Computed values

1. Ru3Ta2Pu in P4/mmm, No. 123: r2SCAN cell volume per atom 17.3 Å^3/atom
2. Zn3Ta2O8 in C2/c: r2SCAN hydrogenic donor ionization energy ED 86.3 meV, hydrogenic donor radius 6.1 Å, static relative permittivity εr screening a point charge 13.7
3. Ta4Sr3O12 in Im-3, No. 204, (301) surface: r2SCAN+rVV10 surface energy γ 1.46 J/m²
4. Ga2CoFe5 in Pbam, No. 55, (041) surface: r2SCAN DFT-r2SCAN adsorption energy of atomic oxygen -0.644 eV